Calculated properties

An O atom (bonded to 1 In and 2 Ga; 2.81 Å from the defect) at an O vacancy holding one H (charge -1; as H on metal; the missing O was bonded to 2 Ga and 1 Zn; nearest metals Ga at 1.8 Å, Ga at 1.9 Å, Zn at 2.4 Å, Zn at 3.1 Å and Zn at 3.3 Å) in a-InGaZnO₄ (low density, 5.24 g/cc) was studied in LAK on r²SCAN geometries (remark: such values missed their lab check; a learned potential made the glass; metals trap two of the electrons, and in HSE06 such forms are almost never as stable as charge +1), where its ¹⁷O C_Q equals 6.50 MHz.